{"formula": "AlNbO4", "sg": "P21212", "case": "(010) surface, 9.9 Å film", "xc": "HSEsol", "calculated smallest direct gap [eV]": 3.905}
{"formula": "Ba2CaS3", "sg": "Immm", "case": "(100) surface, 4.3 Å film", "xc": "DFT-PBEsol", "calculated smallest direct gap [eV]": 2.371}
{"formula": "Ga₃NAsSb", "sg": "No. 8", "case": "(0 1 0) face, 3.8 Å slab", "xc": "DFT (r2SCAN)", "calculated smallest direct gap [eV]": 2.117}
{"formula": "LaYBi₂", "sg": "No. 166", "case": "(112̄0) face, 4.5 Å slab", "xc": "DFT-PBEsol", "calculated smallest direct gap [eV]": 0.857}